r2SCAN meta-GGA predicts that tetragonal CaPdSi3 (calcium palladium silicide) [I4mm, #107] has a wavelength at the reflectance minimum of 550 nm and a reflectivity at the dip of 46 %.
r2SCAN+U shifted to the HSE06 gap gives CsTlUBr6 [P-31c] a lowest photon energy with direct absorption coefficient α_dir ≥ 1 μm⁻¹ of 3.70 eV, a calculated energy difference ΔE (absorption onset minus band gap) of 0.73 eV, a lowest photon energy with direct absorption coefficient α_dir ≥ 10 μm⁻¹ of 4.06 eV, an α_dir(589 nm) of 0.00 per μm and a photovoltaic efficiency limit of a 0.5 μm film from direct optical transitions of 1.3 %.
r2SCAN meta-GGA predicts that orthorhombic Pt2Cu intermetallic [Cmcm, #63] has a Drude plasma frequency of 4.78 eV, a Fermi-surface rms average of v_F of 4.41 ×10⁵ m/s, a bulk resistivity × electron mean free path of 11.3 ×10⁻¹⁶ Ω m², a lowest Drude plasma frequency of 3.82 eV, a Drude plasma energy (maximum over directions) of 5.43 eV and a ρ_0λ along the best axis of 8.95 ×10⁻¹⁶ Ω m².
r2SCAN meta-GGA gives CeZn2 [Imma] a formation energy from the elements of -0.35 eV/atom.
r2SCAN+rVV10 predicts that monoclinic Ba6N3Br2Cl [C2/m, #12] has a formation energy relative to the convex hull of 3 meV atom⁻¹, an E_coh per atom of 4.22 eV/atom and a mass density of 5.19 g cm⁻³.
r2SCAN meta-GGA predicts that tetragonal MgIr5Ga4 intermetallic [P4/mmm, #123] has an optical reflectivity R at 450 nm of 45 %, an optical reflectivity R at 550 nm of 46 %, an optical reflectivity R at 633 nm of 50 % and an optical reflectivity R at 650 nm of 51 %.
r2SCAN meta-GGA gives SrPdSn4 [Cmcm] an avg. Bader charge (Sr) of 1.37 e, an avg. Bader charge (Pd) of -0.86 e and an avg. Bader charge (Sn) of -0.13 e.
HSE06 hybrid DFT gives monoclinic BSF [P2_1/m, #11] a calculated minimum direct band gap of 4.18 eV and a calculated energy gap including spin-orbit interaction of 4.08 eV.